Relaxed structures from a DFT study of the reaction GeCl2(g) + H* → GeHCl2* (insertion in a surface bond) at a surface Ge atom on H-covered Ge(001)-2×1

They can include metastable forms and reference structures, such as a clean host or a free molecule. Learned potentials proposed many of the starting structures, and made any amorphous part.

A slab (Cl2Ge113H48), relaxed in r2SCAN+rVV10 with the first 64 atoms held:
163
Lattice="16.001 0 0 0 16.001 0 0 0 25" pbc="T T F"
H 2 0.829 6
H 6 0.829 6
H 10.001 0.829 6
H 14.001 0.829 6
H 2 3.171 6
H 6 3.171 6
H 10.001 3.171 6
H 14.001 3.171 6
H 2 4.829 6
H 6 4.829 6
H 10.001 4.829 6
H 14.001 4.829 6
H 2 7.171 6
H 6 7.171 6
H 10.001 7.171 6
H 14.001 7.171 6
H 2 8.83 6
H 6 8.83 6
H 10.001 8.83 6
H 14.001 8.83 6
H 2 11.172 6
H 6 11.172 6
H 10.001 11.172 6
H 14.001 11.172 6
H 2 12.83 6
H 6 12.83 6
H 10.001 12.83 6
H 14.001 12.83 6
H 2 15.172 6
H 6 15.172 6
H 10.001 15.172 6
H 14.001 15.172 6
Ge 2 2 7
Ge 6 2 7
Ge 10.001 2 7
Ge 14.001 2 7
Ge 2 6 7
Ge 6 6 7
Ge 10.001 6 7
Ge 14.001 6 7
Ge 2 10.001 7
Ge 6 10.001 7
Ge 10.001 10.001 7
Ge 14.001 10.001 7
Ge 2 14.001 7
Ge 6 14.001 7
Ge 10.001 14.001 7
Ge 14.001 14.001 7
Ge 0 2 8.414
Ge 4 2 8.414
Ge 8.001 2 8.414
Ge 12.001 2 8.414
Ge 0 6 8.414
Ge 4 6 8.414
Ge 8.001 6 8.414
Ge 12.001 6 8.414
Ge 0 10.001 8.414
Ge 4 10.001 8.414
Ge 8.001 10.001 8.414
Ge 12.001 10.001 8.414
Ge 0 14.001 8.414
Ge 4 14.001 8.414
Ge 8.001 14.001 8.414
Ge 12.001 14.001 8.414
Ge 4.033 0 9.824
Ge 7.967 0 9.824
Ge 12.033 0 9.821
Ge 15.973 0 9.82
Ge 4.031 4 9.823
Ge 7.963 4.002 9.825
Ge 12.03 4 9.819
Ge 15.974 3.999 9.819
Ge 4.031 8 9.826
Ge 7.965 8.001 9.826
Ge 12.031 8 9.822
Ge 15.974 8.001 9.821
Ge 4.031 12.001 9.823
Ge 7.963 12 9.825
Ge 12.03 12.001 9.82
Ge 15.974 12.002 9.819
Ge 10.001 0 11.146
Ge 9.998 3.998 11.147
Ge 9.998 12.003 11.147
Ge 2.002 0 11.15
Ge 2.001 4.001 11.15
Ge 2.001 8 11.155
Ge 9.999 8 11.15
Ge 2.001 11.999 11.15
Ge 6.001 0 11.326
Ge 14.004 0 11.313
Ge 5.996 4.005 11.33
Ge 14.003 3.992 11.306
Ge 5.999 8 11.333
Ge 14.003 8 11.312
Ge 5.996 11.996 11.33
Ge 14.003 12.008 11.306
Ge 2.002 2.001 12.512
Ge 10.002 1.999 12.511
Ge 2.006 5.999 12.516
Ge 9.999 5.999 12.515
Ge 2.006 10.002 12.517
Ge 9.999 10.001 12.515
Ge 2.002 14 12.512
Ge 10.002 14.002 12.511
Ge 5.997 2.002 12.79
Ge 14.007 1.997 12.774
Ge 5.979 6.004 12.804
Ge 14.01 5.989 12.758
Ge 5.979 9.997 12.804
Ge 14.011 10.012 12.758
Ge 5.997 13.999 12.79
Ge 14.007 14.003 12.774
Ge 11.904 5.98 14.048
Ge 11.905 10.021 14.048
Ge 0.118 2 14.068
Ge 3.877 2.004 14.079
Ge 8.123 1.999 14.073
Ge 11.891 1.995 14.062
Ge 0.109 5.993 14.055
Ge 3.866 6.009 14.106
Ge 8.106 5.964 14.085
Ge 0.109 10.008 14.056
Ge 3.866 9.992 14.106
Ge 8.106 10.037 14.085
Ge 0.118 14.001 14.068
Ge 3.877 13.996 14.079
Ge 8.123 14.002 14.073
Ge 11.891 14.005 14.062
Ge 8.844 8.001 15.216
Ge 0.749 0 15.329
Ge 3.244 0 15.334
Ge 8.76 0 15.334
Ge 11.255 0 15.329
Ge 0.742 4 15.329
Ge 3.237 3.998 15.348
Ge 11.268 3.993 15.327
Ge 0.708 8 15.308
Ge 11.331 8 15.293
Ge 0.742 12 15.329
Ge 3.237 12.002 15.348
Ge 11.268 12.007 15.328
Ge 8.776 3.983 15.352
Ge 3.191 8 15.358
Ge 8.776 12.018 15.352
H 0.149 8 16.741
H 0.208 -0.001 16.77
H 3.775 0 16.777
H 8.228 0 16.777
H 11.796 0 16.769
H 0.191 4.001 16.765
H 3.757 3.984 16.793
H 8.256 3.975 16.796
H 11.815 4.002 16.765
H 3.633 8.001 16.82
H 8.428 8 16.791
H 11.795 8.001 16.76
H 0.191 11.999 16.765
H 3.757 12.018 16.793
H 8.256 12.024 16.796
H 11.815 12 16.765
Cl 6.048 6.282 17.131
Cl 6.048 9.717 17.132
Ge 7.109 7.999 18.094

A slab (Cl2Ge113H48), relaxed in r2SCAN+rVV10 with the first 64 atoms held:
163
Lattice="16.001 0 0 0 16.001 0 0 0 25" pbc="T T F"
H 2 0.829 6
H 6 0.829 6
H 10.001 0.829 6
H 14.001 0.829 6
H 2 3.171 6
H 6 3.171 6
H 10.001 3.171 6
H 14.001 3.171 6
H 2 4.829 6
H 6 4.829 6
H 10.001 4.829 6
H 14.001 4.829 6
H 2 7.171 6
H 6 7.171 6
H 10.001 7.171 6
H 14.001 7.171 6
H 2 8.83 6
H 6 8.83 6
H 10.001 8.83 6
H 14.001 8.83 6
H 2 11.172 6
H 6 11.172 6
H 10.001 11.172 6
H 14.001 11.172 6
H 2 12.83 6
H 6 12.83 6
H 10.001 12.83 6
H 14.001 12.83 6
H 2 15.172 6
H 6 15.172 6
H 10.001 15.172 6
H 14.001 15.172 6
Ge 2 2 7
Ge 6 2 7
Ge 10.001 2 7
Ge 14.001 2 7
Ge 2 6 7
Ge 6 6 7
Ge 10.001 6 7
Ge 14.001 6 7
Ge 2 10.001 7
Ge 6 10.001 7
Ge 10.001 10.001 7
Ge 14.001 10.001 7
Ge 2 14.001 7
Ge 6 14.001 7
Ge 10.001 14.001 7
Ge 14.001 14.001 7
Ge 0 2 8.414
Ge 4 2 8.414
Ge 8.001 2 8.414
Ge 12.001 2 8.414
Ge 0 6 8.414
Ge 4 6 8.414
Ge 8.001 6 8.414
Ge 12.001 6 8.414
Ge 0 10.001 8.414
Ge 4 10.001 8.414
Ge 8.001 10.001 8.414
Ge 12.001 10.001 8.414
Ge 0 14.001 8.414
Ge 4 14.001 8.414
Ge 8.001 14.001 8.414
Ge 12.001 14.001 8.414
Ge 4.031 0 9.821
Ge 7.969 0.001 9.822
Ge 12.036 0.001 9.819
Ge 15.971 0 9.822
Ge 4.027 3.999 9.819
Ge 7.967 4 9.82
Ge 12.036 3.999 9.818
Ge 15.971 4 9.82
Ge 4.03 8.002 9.824
Ge 7.968 8.002 9.825
Ge 12.032 8.003 9.825
Ge 15.97 8.002 9.824
Ge 4.03 12 9.824
Ge 7.967 11.999 9.826
Ge 12.031 11.998 9.825
Ge 15.971 12 9.824
Ge 10.005 0.002 11.141
Ge 1.999 3.999 11.149
Ge 10.003 3.993 11.139
Ge 2.001 15.999 11.15
Ge 2 8.004 11.154
Ge 9.999 8.01 11.154
Ge 2.001 11.997 11.153
Ge 9.998 11.998 11.155
Ge 5.999 -0.001 11.318
Ge 14.003 -0.001 11.318
Ge 5.995 3.995 11.314
Ge 14.003 3.997 11.316
Ge 6 8.009 11.325
Ge 14 8.004 11.323
Ge 5.997 11.999 11.325
Ge 14.001 12.001 11.321
Ge 2 1.998 12.511
Ge 10.002 1.999 12.509
Ge 1.998 6 12.51
Ge 10.014 5.996 12.495
Ge 2.006 10.001 12.523
Ge 9.993 10.003 12.539
Ge 2.002 13.999 12.514
Ge 10.009 14.006 12.502
Ge 5.997 1.999 12.781
Ge 14.003 1.999 12.781
Ge 5.98 5.998 12.768
Ge 14.007 5.996 12.774
Ge 5.989 10.004 12.801
Ge 14.001 10.005 12.788
Ge 5.998 14.003 12.781
Ge 14.003 14.002 12.781
Ge 8.109 5.962 14.029
Ge 8.125 14.005 14.049
Ge 0.119 1.998 14.072
Ge 3.88 1.998 14.072
Ge 8.118 1.996 14.068
Ge 11.884 1.996 14.069
Ge 0.116 5.998 14.069
Ge 3.874 6.002 14.076
Ge 11.892 5.992 14.063
Ge 0.118 10.002 14.075
Ge 3.879 9.999 14.101
Ge 8.097 10.047 14.112
Ge 11.887 10.017 14.089
Ge 0.119 13.999 14.071
Ge 3.882 13.996 14.076
Ge 11.886 13.999 14.069
Ge 8.797 7.98 15.219
Ge 0.75 3.999 15.331
Ge 3.246 3.998 15.332
Ge 8.759 3.994 15.327
Ge 11.253 3.998 15.329
Ge 0.744 7.998 15.331
Ge 3.238 7.994 15.349
Ge 11.289 7.994 15.332
Ge 0.751 12.002 15.337
Ge 0.752 15.999 15.332
Ge 3.248 15.998 15.333
Ge 8.753 15.996 15.324
Ge 11.247 15.999 15.329
Ge 3.246 12.004 15.351
Ge 8.758 12.047 15.363
Ge 11.249 12.016 15.354
H 8.23 7.815 16.731
H 0.215 -0.001 16.774
H 3.783 0.002 16.775
H 11.782 0.001 16.771
H 0.214 3.999 16.773
H 3.781 4 16.774
H 8.21 4.022 16.764
H 11.783 4.005 16.773
H 0.2 7.992 16.77
H 3.751 7.969 16.794
H 11.761 7.968 16.792
H 0.205 12.005 16.774
H 3.771 12.019 16.794
H 11.803 12.03 16.787
H 8.204 12.134 16.782
H 8.212 15.991 16.764
Cl 6.201 9.925 17.283
Ge 7.687 8.616 18.327
Cl 9.48 9.942 18.335

A slab (Cl2Ge113H48), relaxed in r2SCAN+rVV10 with the first 64 atoms held:
163
Lattice="16.001 0 0 0 16.001 0 0 0 25" pbc="T T F"
H 2 0.829 6
H 6 0.829 6
H 10.001 0.829 6
H 14.001 0.829 6
H 2 3.171 6
H 6 3.171 6
H 10.001 3.171 6
H 14.001 3.171 6
H 2 4.829 6
H 6 4.829 6
H 10.001 4.829 6
H 14.001 4.829 6
H 2 7.171 6
H 6 7.171 6
H 10.001 7.171 6
H 14.001 7.171 6
H 2 8.83 6
H 6 8.83 6
H 10.001 8.83 6
H 14.001 8.83 6
H 2 11.172 6
H 6 11.172 6
H 10.001 11.172 6
H 14.001 11.172 6
H 2 12.83 6
H 6 12.83 6
H 10.001 12.83 6
H 14.001 12.83 6
H 2 15.172 6
H 6 15.172 6
H 10.001 15.172 6
H 14.001 15.172 6
Ge 2 2 7
Ge 6 2 7
Ge 10.001 2 7
Ge 14.001 2 7
Ge 2 6 7
Ge 6 6 7
Ge 10.001 6 7
Ge 14.001 6 7
Ge 2 10.001 7
Ge 6 10.001 7
Ge 10.001 10.001 7
Ge 14.001 10.001 7
Ge 2 14.001 7
Ge 6 14.001 7
Ge 10.001 14.001 7
Ge 14.001 14.001 7
Ge 0 2 8.414
Ge 4 2 8.414
Ge 8.001 2 8.414
Ge 12.001 2 8.414
Ge 0 6 8.414
Ge 4 6 8.414
Ge 8.001 6 8.414
Ge 12.001 6 8.414
Ge 0 10.001 8.414
Ge 4 10.001 8.414
Ge 8.001 10.001 8.414
Ge 12.001 10.001 8.414
Ge 0 14.001 8.414
Ge 4 14.001 8.414
Ge 8.001 14.001 8.414
Ge 12.001 14.001 8.414
Ge 4.031 0 9.823
Ge 7.97 0 9.823
Ge 12.033 0 9.822
Ge 15.969 0 9.823
Ge 4.03 4 9.821
Ge 7.968 4 9.822
Ge 12.034 4 9.822
Ge 15.97 4 9.822
Ge 4.03 8 9.823
Ge 7.97 8.001 9.823
Ge 12.032 8 9.825
Ge 15.968 8.001 9.823
Ge 4.03 12.001 9.821
Ge 7.968 12.001 9.822
Ge 12.034 12 9.822
Ge 15.97 12.001 9.822
Ge 2 0 11.149
Ge 10.002 0 11.149
Ge 1.999 3.999 11.149
Ge 10.001 3.996 11.146
Ge 1.999 12.001 11.15
Ge 10.001 12.005 11.146
Ge 1.999 8 11.15
Ge 10 8.001 11.154
Ge 6 0 11.32
Ge 14 0 11.322
Ge 5.998 3.996 11.318
Ge 14.003 3.998 11.32
Ge 6.001 8.001 11.32
Ge 14 8 11.325
Ge 5.998 12.005 11.318
Ge 14.003 12.003 11.32
Ge 2 2 12.513
Ge 10.003 1.999 12.513
Ge 1.998 6 12.512
Ge 10.009 5.995 12.513
Ge 1.999 10.001 12.513
Ge 10.009 10.006 12.513
Ge 2 14.001 12.513
Ge 10.003 14.002 12.512
Ge 6.001 1.999 12.783
Ge 13.999 2 12.785
Ge 5.992 5.997 12.778
Ge 14.002 5.996 12.783
Ge 5.992 10.004 12.778
Ge 14.002 10.005 12.783
Ge 6.001 14.002 12.784
Ge 13.999 14.001 12.785
Ge 0.118 2 14.072
Ge 3.882 1.999 14.072
Ge 8.121 2.001 14.07
Ge 11.881 2.004 14.076
Ge 0.118 5.999 14.074
Ge 3.879 5.998 14.073
Ge 8.111 5.964 14.065
Ge 11.887 5.989 14.077
Ge 0.118 10.002 14.074
Ge 3.879 10.002 14.074
Ge 8.111 10.038 14.065
Ge 11.888 10.011 14.078
Ge 0.118 14.001 14.072
Ge 3.882 14.001 14.072
Ge 8.121 14.001 14.07
Ge 11.881 13.997 14.076
Ge 8.802 8 15.231
Ge 0.752 0 15.334
Ge 3.247 0 15.334
Ge 8.753 0 15.33
Ge 11.248 0 15.332
Ge 0.752 3.999 15.335
Ge 3.247 3.998 15.335
Ge 0.751 8 15.334
Ge 3.247 8 15.333
Ge 11.301 8 15.338
Ge 0.752 12.002 15.335
Ge 3.247 12.003 15.335
Ge 8.757 3.985 15.354
Ge 11.251 3.997 15.354
Ge 8.757 12.016 15.354
Ge 11.251 12.004 15.354
H 8.154 8 16.715
H 0.216 -0.001 16.775
H 3.784 0 16.775
H 8.214 0 16.771
H 11.782 0 16.775
H 0.216 3.999 16.777
H 3.785 4.001 16.775
H 8.191 3.979 16.78
H 11.795 3.99 16.789
H 0.216 8 16.776
H 3.786 8.001 16.774
H 11.823 8 16.773
H 0.216 12.001 16.776
H 3.785 12.001 16.776
H 8.19 12.022 16.779
H 11.795 12.013 16.789
Cl 9.896 6.291 18.432
Cl 9.899 9.714 18.425
Ge 8.476 8.004 18.572
